LiPrO2 in P21/c, interstitial H; DFT-HSE06 (remark: 4f levels left out); transition level above valence band (+1/-1) 3.28 eV; transition level below conduction band (+1/-1) 1.68 eV
Cu2MgSiTe4 in I-42m, Cu vacancy; DD-RSH-CAM; transition level above valence band (0/-1) 0.07 eV; transition level below conduction band (0/-1) 1.75 eV